Calculated properties

RPBE gives the Σ41 (910)[001] symmetric tilt grain boundary in bcc Mo (remark: the same calculation in r2SCAN missed its lab check; may depend on the cell's size) a grain boundary formation energy of 1.406 J m⁻². unimolecular rate theory on r2SCAN-D4//PBE0-D3(BJ) predicts that gaseous Al(CH2CHCH2)Cl2 (partial pressure 10 Pa in 100 Pa of N2) (remark: the same calculation in ωB97M-V missed its lab check on main-group rates) has a log10(k_max / s⁻¹) for total one-step unimolecular decomposition at 100 °C, with k_max an upper bound of -12.2, a log10(k_max / s⁻¹) for total one-step unimolecular decomposition at 200 °C, with k_max an upper bound of -6.9, a log10(k_max / s⁻¹) for total one-step unimolecular decomposition at 300 °C, with k_max an upper bound of -3.4, a log10(k_max / s⁻¹) for total one-step unimolecular decomposition at 400 °C, with k_max an upper bound of -0.7 and a lower bound on decomposition temperature T_dec, defined by a total one-step unimolecular rate of 0.01 s⁻¹ of 350 °C. r2SCAN gives Ti at the Σ5 (001) twist grain boundary in fcc Rh (0.72 nm² per solute atom) (remark: this method missed its lab check) a segregation energy at the most stable site, relative to a substitutional site in bulk Rh (negative = favorable segregation) of -0.16 eV. HSE06 ΔSCF on r2SCAN geometries predicts that a Zn atom (neighbours O at 1.99, 2.01 and 2.01 Å; H at 1.65 Å; nearest metal Zn at 2.80 Å; 1.65 Å from the defect) at interstitial H (charge -1; as H on metal; nearest metals Zn at 1.7 Å, In at 2.0 Å, Ga at 2.4 Å, Zn at 3.0 Å and Ga at 3.1 Å) in amorphous InGaZnO4 (cooled at 3 K/ps) (remark: not checked against measurements; a learned potential made the glass; usually not the lowest form at this charge; without the cell's charged background, about 0.2 eV higher per unit of positive charge) has a Zn 2p BE shift vs. mean Zn BE of the defect-free film of -0.24 eV. ωB97M-V/SMD//B3LYP-D4 with no outer waters gives aqueous CHN4⁻ (singlet; ligand, in any protonation state: tetrazolate) a HOMO energy of -9.619 eV, a lowest virtual orbital energy εL (possibly a diffuse state) of 1.725 eV, a solvation free energy (continuum model) of -262.4 kJ/mol and a dipole moment about the center of mass of 3.41 D. rev-vdW-DF2 predicts that the SiCl3N(CH3)2 adsorbate on a Sc/Si-terminated ScSi(010) slab (bulk axes c < a < b) (remark: some starts fell apart, so it may be short-lived) has a change in zero-point energy upon adsorption of -0.02 eV, a net QTAIM charge on the adsorbate of -0.35 e, a ΔΦ (after minus before adsorption) at one adsorbate per 1.16 nm² of -0.14 eV and a highest adsorbate normal-mode frequency (harmonic approximation) of 2987 1/cm. HSE06-D3(BJ)//r2SCAN+rVV10 predicts that the reaction Mg* + CF3COOH(g) → Mg(CF3COO)* + H* (on O) at a top Mg atom (originally bonded to 5 O) on clean MgO(100) (1.41 nm² slab cell) (remark: not checked against measurements) has a ligand uptake energy (negative = exothermic) of -1.97 eV. r2SCAN predicts that an O atom (bonded to 1 In and 2 Ga; 2.56 Å from the defect) at an O vacancy holding one H (charge -1; as H on metal; the missing O was bonded to 3 Ga; nearest metals Ga at 1.9 Å, Ga at 2.0 Å, Ga at 2.6 Å, Ga at 3.2 Å and Ga at 3.4 Å) in amorphous In-Ga oxide (In:Ga = 1:5) (remark: such values missed their lab check; a learned potential made the glass; metals trap two of the electrons, and in HSE06 such forms are almost never as stable as charge +1) has a ¹⁷O quadrupole coupling constant (C_Q) of 4.90 MHz and a quadrupolar asymmetry parameter ηQ of 0.69. r2SCAN+rVV10 gives Si-substituted wurtzite AlN (cation-site fraction 6.25%) with compensating cation vacancies (cation-site fraction 2.08%) (single-domain (0001) epitaxial film, -2% biaxial strain, alloy modeled by one Al44Si3N48 SQS) a piezoelectric tensor component e33 at fixed internal coordinates of -0.52 C/m², an internal-strain contribution to the piezoelectric constant e33 of 1.70 C/m² and a C33 at fixed internal atomic coordinates of 525 GPa. LDA gives a (001) superlattice of perovskite SrTiO3 and SrZrO3 (1 and 1 cation planes in turn, stress-free, space group Pc, pseudocubic axes a ≤ b) (remark: not checked against measurements; its symmetry isn't settled; omits the quantum motion that keeps real SrTiO3 non-polar) an average polar shift of Ti in the a direction of 0.098 Å, a mean Ti polar displacement along the b axis of 0.098 Å and an average polar displacement of Ti along c of 0.012 Å. RPBE on rescaled r2SCAN geometries predicts that a free-standing 1.17 nm thick (001) film of MoSi2 in I4/mmm (atomic layers: 9, termination: Si on Mo (both surfaces), as-cut outer layer spacing: 1.29 Å, adsorbate: H (ordered, top surface), coverage: 9.7 atoms/nm²) has an electronic density of states D(EF) per atom of the conducting material of 0.472 states/(eV atom). PBEsol ΔSCF on r2SCAN+rVV10 geometries predicts that a Cl atom (bonded to 2 Ti of the surface) of reacted HCl (split into Cl (on Ti) and H (on Si and Ti)) on bare C54-phase TiSi2(001) (coverage = 0.64/nm2) (remark: not checked against measurements; the thin slab distorts; the surface is metastable, as it has a lower form; includes a rearrangement of the slab; other products may be lower) has a chemical shift of the chlorine 2p3/2 binding energy relative to chlorine bonded to hydrogen in HCl vapour, corrected by adding the work function of the adsorbate-free surface of -4.74 eV. r2SCAN+rVV10//rev-vdW-DF2 gives the elementary step AlBr2Cl* + * → AlBrCl* + Br* on Al3Ta(110) with Al termination (remark: this method puts whole depositions too far uphill) an energy change of the surface reaction, each species adsorbed on its own of 0.44 eV. harmonic transition-state theory on optB88-vdW//rev-vdW-DF2 predicts that scission of surface-bound Ir(C2H5)F5 into surface-bound IrF5 and C2H5 on the Al/Ir termination of IrAl(110) (remark: the same calculation in rev-vdW-DF2 missed its lab check on barriers; only an estimate, as no saddle converged) has a log10 k_fwd (s⁻¹) at 200 °C of 6.8, a log10 k_fwd (s⁻¹) at 300 °C of 8.1, a log10 k_fwd (s⁻¹) at 400 °C of 9.0 and a log10 kb (s⁻¹ per site, unit coverages) at 300 °C of -1.8. RPBE//rev-vdW-DF2 gives AlF3 adsorbed on Al-terminated RuAl(100) (remark: the same calculation in rev-vdW-DF2 missed its lab check on binding energies) an adsorption Gibbs free energy ΔG_ads(T, p) at T = 200 °C and p = 10 Pa, harmonic approximation of -0.82 eV, an adsorption Gibbs free energy ΔG_ads(T, p) at T = 300 °C and p = 10 Pa, harmonic approximation of -0.56 eV and an adsorption Gibbs free energy ΔG_ads(T, p) at T = 400 °C and p = 10 Pa, harmonic approximation of -0.30 eV. PBEsol (partly with r2SCAN force constants) + T-matrix and Boltzmann transport gives C on As's site in zinc-blende InAs in F-43m (charge -1, no free-carrier scattering, 1e20 defects/cm³, 300 K, relaxation-time approximation) (remark: the same calculation in r2SCAN missed its lab check on dopants that give free carriers; the defect's scattering is probably a little low; the host's gap nearly or wholly closes in this functional) a frequency below which phonons contribute 50% of κL of 0.93 THz and a phonon mean free path (MFP) at which cumulative κ reaches 50% of the total of 340 nm.